Calculated properties

With HSE06 on r2SCAN geometries, we obtain for an O atom (bonded to 1 In, 1 Ga and 1 Zn; 3.28 Å from the defect) at an O vacancy holding one H (charge +1; as H on metal; the missing O was bonded to 3 In and 1 Ga; nearest metals Ga at 1.9 Å, In at 2.3 Å, In at 2.4 Å, In at 2.5 Å and In at 3.0 Å) in low-density a-InGaZnO$_{4}$ (ρ = 5.53 g/cm³) (remark: such values missed their lab check; a learned potential made the glass) a C_Q(¹⁷O) of 4.26 MHz. With LAK on r2SCAN geometries, we obtain for an O atom (bonded to 2 In, 1 Ga and 1 Zn at 1.96 to 2.14 Å) in amorphous In-Ga-Zn oxide (In:Ga:Zn = 4:2:3) (defect-free, quenched sample 6) (remark: such values missed their lab check; a learned potential made the glass) a C_Q(¹⁷O) of 1.70 MHz. With r²SCAN, we obtain for an O atom (bonded to 3 In and 1 Ga; 2.88 Å from the defect) at an O vacancy holding one H (charge -1; as H on metal; the missing O was bonded to 3 In and 1 Zn; nearest metals In at 1.7 Å, In at 2.0 Å, In at 2.3 Å, In at 3.5 Å and In at 3.9 Å) in amorphous In-Ga-Zn oxide (In:Ga:Zn = 10:1:1) (remark: such values missed their lab check; a learned potential made the glass; it may ionize in a larger cell; metals trap two of the electrons, and in HSE06 such forms are almost never as stable as charge +1) a C_Q(¹⁷O) of -3.21 MHz and an asymmetry η$_{Q}$ of the quadrupole coupling tensor of 0.56. With r2SCAN with semicore states, we obtain for an O atom (bonded to 1 Ga and 3 Zn at 1.81 to 2.20 Å) in amorphous Ga-Zn oxide (Ga:Zn = 1:5) (defect-free, quenched sample 1) (remark: such values missed their lab check; a learned potential made the glass) a C_Q(¹⁷O) of 3.44 MHz. Calculations on an O atom (bonded to 4 In at 2.09 to 2.35 Å) in non-crystalline In$_{2}$O$_{3}$ (defect-free, melt-quenched sample 3) with r²SCAN (remark: such values missed their lab check; a learned potential made the glass) yield a C_Q(¹⁷O) of -3.68 MHz and an asymmetry η$_{Q}$ of the quadrupole coupling tensor of 0.55. Calculations on an O atom (bonded to 2 In, 1 Ga and 1 Zn at 2.02 to 2.12 Å) in amorphous In-Ga-Zn oxide (In:Ga:Zn = 2:1:2) (defect-free, quenched sample 2) with HSE06 on r2SCAN geometries (remark: such values missed their lab check; a learned potential made the glass) yield a C_Q(¹⁷O) of -1.28 MHz. Calculations on an O atom (bonded to 4 In; 3.26 Å from the defect) at an O vacancy (charge 0; the missing O was bonded to 2 In, 1 Ga and 1 Zn; nearest metals Zn at 1.7 Å, Ga at 1.7 Å, In at 2.6 Å, In at 3.0 Å and In at 3.7 Å) in amorphous multicomponent oxide with In, Ga and Zn cations in a mole ratio of 3:2:1 with HSE06 on r2SCAN geometries (remark: such values missed their lab check; a learned potential made the glass) yield a C_Q(¹⁷O) of 2.36 MHz. Calculations on an O atom (bonded to 1 In and 2 Ga; to 1 In and 3 Ga without the defect; 3.25 Å from the defect) at interstitial H (charge +1; as a hydroxyl; nearest metals Ga at 2.4 Å, In at 2.7 Å, Ga at 2.8 Å, In at 2.9 Å and In at 3.1 Å) in amorphous indium-gallium oxide (1:1 In:Ga) with r²SCAN (remark: such values missed their lab check; a learned potential made the glass; includes a lasting rearrangement of the glass) yield a C_Q(¹⁷O) of 3.81 MHz and an asymmetry η$_{Q}$ of the quadrupole coupling tensor of 0.49. With r²SCAN, we obtain for an O atom (bonded to 1 Ga and 3 Zn; 2.82 Å from the defect) at an O vacancy (charge 0; the missing O was bonded to 1 Ga and 2 Zn; nearest metals Zn at 1.4 Å, Ga at 1.5 Å, Zn at 2.2 Å, Ga at 3.2 Å and Ga at 3.5 Å) in amorphous Ga-Zn oxide (Ga:Zn = 1:2) (remark: such values missed their lab check; a learned potential made the glass) a C_Q(¹⁷O) of -2.11 MHz and an asymmetry η$_{Q}$ of the quadrupole coupling tensor of 0.36. With LAK on r2SCAN geometries, we obtain for an O atom (bonded to 2 In and 2 Zn; 3.57 Å from the defect) at an O vacancy holding one H (charge +1; as H on metal; the missing O was bonded to 1 In and 3 Zn; nearest metals In at 2.0 Å, Zn at 2.1 Å, Zn at 2.2 Å, Zn at 2.7 Å and Zn at 3.2 Å) in amorphous multicomponent oxide with In, Ga and Zn cations in a mole ratio of 3:1:1 (remark: such values missed their lab check; a learned potential made the glass; the sign means little, as η is near 1) a C_Q(¹⁷O) of -1.42 MHz. With r²SCAN, we obtain for an O atom (bonded to 2 In, 1 Ga and 1 Zn; 3.18 Å from the defect) at an O vacancy holding one H (charge +1; as H on metal; the missing O was bonded to 2 In and 1 Ga; nearest metals In at 2.0 Å, In at 2.4 Å, Ga at 2.4 Å, Ga at 3.2 Å and Zn at 3.5 Å) in amorphous multicomponent oxide with In, Ga and Zn cations in a mole ratio of 3:1:2 (remark: such values missed their lab check; a learned potential made the glass) a C_Q(¹⁷O) of 3.39 MHz and an asymmetry η$_{Q}$ of the quadrupole coupling tensor of 0.45. Calculations on an O atom (bonded to 3 Ga; 3.10 Å from the defect) at interstitial H (charge +1; as a hydroxyl; nearest metals Ga at 2.4 Å, Zn at 2.4 Å, Ga at 2.6 Å, Ga at 3.1 Å and Ga at 3.2 Å) in amorphous gallium-zinc oxide (5:1 Ga:Zn) with LAK on r2SCAN geometries (remark: such values missed their lab check; a learned potential made the glass) yield a C_Q(¹⁷O) of 5.31 MHz. Calculations on an O atom (bonded to 2 In and 1 Zn; 3.93 Å from the defect) at an O vacancy (charge 0; the missing O was bonded to 1 In and 3 Zn; nearest metals Zn at 1.6 Å, Zn at 1.8 Å, In at 1.9 Å, Zn at 3.1 Å and Zn at 3.2 Å) in amorphous indium-zinc oxide (1:3 In:Zn) with r²SCAN (remark: such values missed their lab check; a learned potential made the glass; it may ionize in a larger cell) yield a C_Q(¹⁷O) of 4.05 MHz and an asymmetry η$_{Q}$ of the quadrupole coupling tensor of 0.84. With HSE06 on r2SCAN geometries, we obtain for an O atom (bonded to 3 In; 3.60 Å from the defect) at interstitial H (charge -1; as a hydroxyl; nearest metals In at 2.6 Å, In at 2.8 Å, In at 2.9 Å, Ga at 3.0 Å and In at 3.1 Å) in amorphous multicomponent oxide with In, Ga and Zn cations in a mole ratio of 2:2:1 (remark: such values missed their lab check; a learned potential made the glass; the structure isn't a minimum in HSE06; metals trap two of the electrons, and in HSE06 such forms are almost never as stable as charge +1; includes a lasting rearrangement of the glass) a C_Q(¹⁷O) of 5.34 MHz. With r²SCAN, we obtain for an O atom (bonded to 1 In and 2 Zn; 2.55 Å from the defect) at an O vacancy holding one H (charge -1; as H on metal; the missing O was bonded to 1 In, 2 Ga and 1 Zn; nearest metals Ga at 1.7 Å, Ga at 1.7 Å, Zn at 1.9 Å, In at 2.6 Å and Ga at 3.2 Å) in amorphous multicomponent oxide with In, Ga and Zn cations in a mole ratio of 1:3:6 (remark: such values missed their lab check; a learned potential made the glass; metals trap two of the electrons, and in HSE06 such forms are almost never as stable as charge +1) a C_Q(¹⁷O) of -3.35 MHz and an asymmetry η$_{Q}$ of the quadrupole coupling tensor of 0.77. Calculations on an O atom (bonded to 1 In, 1 Ga and 1 Zn; 2.92 Å from the defect) at an O vacancy (charge 0; the missing O was bonded to 1 In, 2 Ga and 1 Zn; nearest metals In at 1.4 Å, Ga at 1.8 Å, Zn at 2.5 Å, Ga at 2.5 Å and Ga at 3.5 Å) in amorphous multicomponent oxide with In, Ga and Zn cations in a mole ratio of 1:2:1 with LAK on r2SCAN geometries (remark: such values missed their lab check; a learned potential made the glass) yield a C_Q(¹⁷O) of 4.03 MHz. Calculations on an O atom (neighbours Zn at 2.00 Å (which has 4 O), In at 2.13 Å (5 O), Zn at 2.14 Å (4 O), Zn at 2.14 Å (5 O); 2.81 Å from the defect) at an O vacancy holding one H (charge +1; as H on metal; the missing O was bonded to 2 In and 1 Zn; nearest metals Zn at 1.8 Å, In at 2.0 Å, In at 2.3 Å, In at 3.3 Å and Zn at 3.5 Å) in amorphous multicomponent oxide with In, Ga and Zn cations in a mole ratio of 2:1:3 with HSE06 on r2SCAN geometries (remark: such values missed their lab check; a learned potential made the glass) yield a C_Q(¹⁷O) of -1.01 MHz and an asymmetry η$_{Q}$ of the quadrupole coupling tensor of 0.83. Calculations on an O atom (bonded to 2 In and 2 Zn; 3.57 Å from the defect) at interstitial H (charge -1; as a hydroxyl; nearest metals Ga at 2.4 Å, Ga at 2.6 Å, Zn at 2.6 Å, In at 2.7 Å and In at 2.8 Å) in amorphous multicomponent oxide with In, Ga and Zn cations in a mole ratio of 5:1:3 with HSE06 on r2SCAN geometries (remark: such values missed their lab check; a learned potential made the glass; it may ionize in a larger cell; metals trap two of the electrons, and in HSE06 such forms are almost never as stable as charge +1; includes a lasting rearrangement of the glass) yield a C_Q(¹⁷O) of 2.62 MHz. Calculations on an O atom (bonded to 2 In and 1 Zn; 3.02 Å from the defect) at an O vacancy (charge +2; the missing O was bonded to 4 In; nearest metals In at 2.3 Å, In at 2.3 Å, In at 2.3 Å, In at 2.5 Å and In at 3.3 Å) in amorphous indium-zinc oxide (1:1 In:Zn) with r²SCAN (remark: such values missed their lab check; a learned potential made the glass; the structure isn't a minimum in HSE06; includes a lasting rearrangement of the glass) yield a C_Q(¹⁷O) of 5.09 MHz and an asymmetry η$_{Q}$ of the quadrupole coupling tensor of 0.30. Calculations on an O atom (bonded to 2 In and 1 Ga; 2.72 Å from the defect) at interstitial H (charge -1; as H on metal; nearest metals In at 1.8 Å, Ga at 2.1 Å, Ga at 3.1 Å, Ga at 3.4 Å and Ga at 3.7 Å) in amorphous indium-gallium oxide (1:2 In:Ga) with r²SCAN (remark: such values missed their lab check; a learned potential made the glass; usually not the lowest form at this charge) yield a C_Q(¹⁷O) of 6.84 MHz and an asymmetry η$_{Q}$ of the quadrupole coupling tensor of 0.44. Calculations on an O atom (bonded to 3 Zn at 1.90 to 1.98 Å) in amorphous multicomponent oxide with In, Ga and Zn cations in a mole ratio of 5:1:6 (defect-free, melt-quenched sample 3) with HSE06 on r2SCAN geometries (remark: such values missed their lab check; a learned potential made the glass) yield a C_Q(¹⁷O) of 2.60 MHz. With HSE06 on r2SCAN geometries, we obtain for an O atom (bonded to 2 Ga and 1 Zn; 2.75 Å from the defect) at an O vacancy holding one H (charge +1; as H on metal; the missing O was bonded to 3 Ga; nearest metals Ga at 1.9 Å, Ga at 2.4 Å, Ga at 2.6 Å, Ga at 3.0 Å and Zn at 3.3 Å) in amorphous gallium-zinc oxide (2:1 Ga:Zn) (remark: such values missed their lab check; a learned potential made the glass; includes a lasting rearrangement of the glass) a C_Q(¹⁷O) of 4.61 MHz. With HSE06 on r2SCAN geometries, we obtain for an O atom (bonded to 2 In, 1 Ga and 1 Zn; 3.91 Å from the defect) at an O vacancy (charge +2; the missing O was bonded to 1 In and 2 Ga; nearest metals Ga at 2.2 Å, In at 2.6 Å, Ga at 3.0 Å, Zn at 3.4 Å and In at 3.5 Å) in amorphous multicomponent oxide with In, Ga and Zn cations in a mole ratio of 1:3:2 (remark: such values missed their lab check; a learned potential made the glass; includes a lasting rearrangement of the glass) a C_Q(¹⁷O) of -2.82 MHz. With HSE06 on r2SCAN geometries, we obtain for an O atom (bonded to 3 In at 2.07 to 2.17 Å) in amorphous indium-gallium oxide (3:1 In:Ga) (defect-free, melt-quenched sample 4) (remark: such values missed their lab check; a learned potential made the glass) a C_Q(¹⁷O) of 5.30 MHz.